First-principles data

r2SCAN+rVV10 run on Mg3Ga2Br8 (C2/m) finished: avg. Bader charge (Mg) = 1.71 e, avg. Bader charge (Ga) = 0.71 e, avg. Bader charge (Br) = -0.82 e
DFT-r2SCAN run on Zr₅In₃S (P6₃/mcm) finished: avg. Bader charge (Zr) = 1.21 e, avg. Bader charge (In) = -1.50 e, avg. Bader charge (S) = -1.54 e
DFT-r2SCAN run on Rb₃KHg₂F₉ (P3̄m1) finished: avg. Bader charge (Rb) = 0.92 e, avg. Bader charge (K) = 0.88 e, avg. Bader charge (Hg) = 1.44 e, avg. Bader charge (F) = -0.73 e
DFT-r2SCAN run on AgCuSnF₆ (P3̄1c) finished: avg. Bader charge (Ag) = 0.83 e, avg. Bader charge (Cu) = 0.89 e, avg. Bader charge (Sn) = 2.79 e, avg. Bader charge (F) = -0.75 e
DFT-r2SCAN run on SrAgGa (Pnma) finished: avg. Bader charge (Sr) = 1.34 e, avg. Bader charge (Ag) = -0.87 e, avg. Bader charge (Ga) = -0.47 e
DFT-r2SCAN run on ScAl₂Ge (P4/mmm) finished: avg. Bader charge (Sc) = 1.36 e, avg. Bader charge (Al) = -0.01 e, avg. Bader charge (Ge) = -1.34 e
DFT-r2SCAN run on AgTeO₃ (P2₁/c) finished: avg. Bader charge (Ag) = 0.69 e, avg. Bader charge (Te) = 2.89 e, avg. Bader charge (O) = -1.19 e
DFT-r2SCAN run on LaRhPtAl5 (Imm2) finished: avg. Bader charge (La) = 1.54 e, avg. Bader charge (Rh) = -4.10 e, avg. Bader charge (Pt) = -4.22 e, avg. Bader charge (Al) = 1.36 e